Calculated properties

1. ordered Sn₀.₂₅Ge₀.₇₅ in P3m1, (11-20) slab, 10.4 Å thick hydrogen-passivated film: DFT-LDA VBM depth below vacuum 4.44 eV
2. In₂GaP₃ in P3m1, (11-20) slab, d_slab = 6.1 Å: PBE+D3 VBM depth below vacuum 5.22 eV